Computed values

formula; space group; system; method; remark; formation energy E_f [eV]
C2 Ge1 Sn3; No. 119; neutral tin monovacancy (2-fold site), 30 atoms per supercell, pure elements as reference; LDA; -; 0.8
Mn3 Se1 Te2; No. 164; neutral tellurium antisite on the selenium site, 24 atoms per supercell, pure elements as reference; GGA-PBEsol; -; 0.7
boron monoarsenide; No. 119; neutral boron antisite on the arsenic site, -0.8% biaxial (001) strain, 32-atom supercell, B-rich conditions; GGA-PBE; -; 2.3
C1 Hf1 N2 Ti2; No. 156; neutral nitrogen antisite on the carbon site, 24 atoms per supercell, pure elements as reference; PET-OMat-S (machine-learned potential); -; -1.7
filled skutterudite LaOs4As12; -; neutral arsenic monovacancy, 34 atoms per supercell, pure elements as reference; PET-MAD-S 1.6 (machine-learned potential); -; 3.0
Mo2 S1 Se1 Te2; No. 156; neutral sulfur antisite on the selenium site, 24 atoms per supercell, pure elements as reference; LDA; doubtful: it includes the strain energy of another functional's geometry; -0.5
F3 Li1 Na2; No. 164; neutral fluorine monovacancy (next to 3 Li and 3 Na), 24 atoms per supercell, pure elements as reference; SevenNet-0 (machine-learned potential); -; 5.6
H4 Hf1 Zr1; No. 12; neutral hafnium antisite on the zirconium site, 24 atoms per supercell, pure elements as reference; PET-OMat-S (machine-learned potential); -; 0.3